r2SCAN+rVV10 run on clean GaN(0001) with N adatoms, strained by −3.0% in its plane, reaction 2 N (adatoms) → N2(g) (desorption of a group V dimer) at two adatoms in neighbouring hollows (bare N and bare N), not counting the cost of moving one adatom there from the 2×2 pattern, 0.99 nm² cell (remark: not checked against measurements) finished: energy of reaction to the separated products = 0.16 eV
RPBE//r2SCAN+rVV10 run on O/W(110)-(2×1) at half-monolayer coverage, O in threefold hollows, etch step *W + *OH + HCl(g) → *W-Cl + H2O(g) (HCl turning OH into H2O; once the site has reacted with 1 HCl), 1.13 nm² supercell (remark: not checked against measurements; other bonds change too) finished: reaction energy ΔE = E(separated products) − E(separated reactants), best site found = -0.46 eV
r2SCAN on r2SCAN+rVV10 geometries run on P2O5-SiO2 glass with an atomic ratio Si:P of 8:1 (model composition Si32P4O74), reaction P-O + CH3OH → P-OCH3 + H-O of one molecule with one P-O bond, at a single typical bond 1.56 Å long, where the attacked phosphorus has 4 P–O bonds and the leaving oxygen has 1 O–P and 1 O–Si bonds 124° apart (remark: the same calculation in r2SCAN+rVV10 missed its lab check on reaction energies; the glass is a bond-switching model; the search may have missed a lower form) finished: product-state energy with the free molecule plus empty glass as the zero of energy (negative = more stable) = 1.60 eV
rev-vdW-DF2 run on O abstraction from adsorbed cyclo[CH(O)CHCHCHCH] by the Pt(111) surface to form Cp(ads) and O(ads) (remark: not checked against measurements) finished: Δ_rE for separately adsorbed species = -0.20 eV
RPBE//rev-vdW-DF2 run on reaction HfCp2Cl2* + SiI3* → HfCp2Cl* + SiClI3* on Si-terminated HfSi(210) (axes b < c < a) (remark: this method puts whole depositions too far uphill; an adsorbate has partly split; a pose with a barely broken bond is lower) finished: Δ_rE for separately adsorbed species = 1.52 eV
RPBE//rev-vdW-DF2 run on elementary step AlHI* + * → AlI* + H* on Ni2Al3(10-11) with Al termination (remark: this method puts whole depositions too far uphill) finished: Δ_rE for separately adsorbed species = -0.30 eV
optB88-vdW//rev-vdW-DF2 run on dissociation of adsorbed CHCHCHC into adsorbed CCHCHC and H on the Al/Ru-terminated RuAl(110) surface (remark: not checked against measurements) finished: Δ_rE for separately adsorbed species = -0.35 eV
RPBE//rev-vdW-DF2 run on reaction CH4* → CH3* + H* on Si-terminated IrSi(011) (axes b < a < c) precovered with 8.9 CH3 per nm², supercell area of 1.57 nm² (remark: not checked against measurements; the layer rearranges into a lower form than its reference; the layer has a lower arrangement that the search missed) finished: Δ_rE for separately adsorbed species = 1.38 eV
rev-vdW-DF2 on r2SCAN+rVV10 geometries run on SiBCN (amorphous, 8 at% H, model formula Si28B24N54C8H10), reaction B-N + HBr → B-Br + H-N of one molecule with one B-N bond, one scissile bond of 1.45 Å picked for a low-energy TS, attacked B centre bearing 3 N, departing N bearing 1 H and 2 B at 104° and 118° to the scissile bond (remark: the same calculation in r2SCAN+rVV10 missed its lab check on reaction energies; the glass is a bond-switching model; this glass's gap and easiest reactions may be those of defects; the molecule splits at another bond first; the attacked bond doesn't fully break) finished: product-state energy with the free molecule plus empty glass as the zero of energy (negative = more stable) = -1.52 eV
ωB97M-V//r2SCAN+rVV10 run on hydroxylated α-Al2O3(0001), with 15.3 bridging OH per nm², reaction O-H* + Ga2Cl6 → O-Ga2Cl5* + HCl (first ligand exchange), 1.37 nm² cell (remark: not checked against measurements) finished: E_rxn at the most stable site found (separated products vs. separated reactants) = -1.76 eV
RPBE//rev-vdW-DF2 run on reaction Al(iPr-amd)Cl* → AlCl* + iPr-amd* on Al/Cu-terminated η2-CuAl(001) (axes b < c < a), iPr-amd: N,N'-diisopropylacetamidinate (remark: this method puts whole depositions too far uphill) finished: Δ_rE for separately adsorbed species = -0.02 eV
r2SCAN+rVV10 run on a-HfO2 (6.7 OH/nm²), reaction O-H* + AlMe2Cl → O-AlMeCl* + CH4 (first ligand exchange), cell area 1.19 nm² (remark: not checked against measurements; one patch of a glass that a learned potential made) finished: ΔE from infinitely separated reactants to infinitely separated products for the best of the sites tested = -3.44 eV
r2SCAN on r2SCAN+rVV10 geometries run on amorphous Y2Si2O7 network, reaction Si-O + NH3 → Si-NH2 + H-O of one molecule with one Si-O bond, lowest among the bonds of this kind examined (remark: the same calculation in r2SCAN+rVV10 missed its lab check on reaction energies; a learned potential made the glass; the search is unsure in glasses with a metal) finished: product-state energy with the free molecule plus empty glass as the zero of energy (negative = more stable) = 0.30 eV
RPBE//r2SCAN+rVV10 run on unpassivated IrO2(110) surface, etch step *OH + *OH → *O + H2O(g) (H2O forming from OH and a neighbouring OH; once the site has reacted with 2 HF), 1.20 nm² supercell (remark: not checked against measurements; its electronic state is in doubt; other bonds change too; the initial surface may have a lower form) finished: E_rxn to the adsorbed product state = 1.18 eV
r2SCAN+rVV10 run on B- and P-doped silica glass with B:P:Si = 3:2:14 (simulated as Si28B6P4O75), reaction B-O + HBr → B-Br + H-O of one molecule with one B-O bond, lowest among the bonds of this kind examined (remark: this method missed its lab check on reaction energies; the glass is a bond-switching model; the attacked bond doesn't fully break) finished: product-state energy with the free molecule plus empty glass as the zero of energy (negative = more stable) = -0.33 eV
optB88-vdW//rev-vdW-DF2 run on CH3OH* → CH3O* + H* on EtCp-precovered Ru(10-15) (1.8 EtCp/nm²), supercell area of 1.69 nm² (remark: not checked against measurements) finished: Δ_rE for separately adsorbed species = -0.98 eV
RPBE//r2SCAN+rVV10 run on hydrogen-terminated InN(0001) surface, reaction NH2(g) + H* → NH3(g) (abstraction by a radical) at a surface In atom, 0.75 ML H coverage, 1.30 nm² surface cell (remark: not checked against measurements; its electronic state is in doubt) finished: net reaction energy including product desorption, from separated reactants to separated products = -2.43 eV, energy of reaction from isolated reactants to adsorbed products, before any product desorbs = -3.31 eV, energy of desorption of the gaseous product = 0.88 eV
r2SCAN+rVV10 run on hydrogen-terminated diamond(100) (2×1), a single H on every dimer atom, etch step (*C)2(*CH)CH → the surface without it + CH2(g) (CH2 leaving, with its neighbour's H), 1.01 nm² supercell (remark: this method missed its lab check on desorption; for the first to leave a perfect terrace; its electronic state is in doubt; other bonds change too) finished: E_rxn to the isolated products = 10.44 eV
ωB97M-V//r2SCAN+rVV10 run on a-SiO2 with 4.1 OH/nm², reaction O-H* + O-Co(iPr-amd)* → (O)2Co* + HiPr-amd (later ligand exchange; following O-H* + Co(iPr-amd)2 → O-Co(iPr-amd)* + HiPr-amd; the grafted Co is bonded to one O of the surface; iPr-amd = N,N'-diisopropylacetamidinato), 1.45 nm² supercell (remark: not checked against measurements; its electronic state is in doubt; one patch of a glass that a learned potential made; the initial surface has a lower form; the reference surface isn't in its lowest form) finished: reaction energy to separated products at the most favorable site found = 0.86 eV
optB88-vdW//rev-vdW-DF2 run on AlH3Br* → AlH2Br* + H* step on Al-terminated D0₂₃-ZrAl3(110) (remark: this method puts whole depositions too far uphill) finished: Δ_rE for separately adsorbed species = -0.28 eV
r2SCAN+rVV10 run on amorphous Si4O5N2 network, reaction Si-N + HBr → Si-Br + H-N of one molecule with one Si-N bond, lowest among the bonds of this kind examined (remark: this method missed its lab check on reaction energies; a learned potential made the glass) finished: product-state energy with the free molecule plus empty glass as the zero of energy (negative = more stable) = -1.57 eV
r2SCAN+rVV10//rev-vdW-DF2 run on splitting of surface-bound CHCCHCC into surface-bound CCCHCC and H on the Al/Co-terminated (110) face of CoAl already carrying 4.4 adsorbed oxygen atoms per square nanometer, supercell area of 0.91 nm² (remark: not checked against measurements; the energy of spin polarization is rev-vdW-DF2's; the layer rearranges into a lower form than its reference; the slab's lower magnetic state isn't used) finished: Δ_rE for separately adsorbed species = -0.50 eV
rev-vdW-DF2 run on reaction cyclo[CH2CH2CHCHCH2CHCHCH]* → cyclo[CH2CHCHCH2CHCHCHCH]* + H* on Al/Cu-terminated θ-CuAl2(101) (remark: not checked against measurements; the surface itself rearranges) finished: Δ_rE for separately adsorbed species = 0.29 eV
RPBE//rev-vdW-DF2 run on CpRh(COD)* -> CpRh(cyclo[CCH2CH2CHCHCH2CH2CH])* + H* on rhodium(100), cod: 1,5-cyclooctadiene (remark: this method puts whole depositions too far uphill; an adsorbate's ring lies on the surface, and has nearly left its metal) finished: Δ_rE for separately adsorbed species = -0.68 eV